cubic aluminum phosphide (110) on trigonal CaMg$_{2}$As$_{2}$(0001) by r²SCAN+rVV10 -> work of separation W$_{sep}$ 0.903 J m⁻², shortest interfacial contact distance 2.45 Å, interface dipole 1.62 eV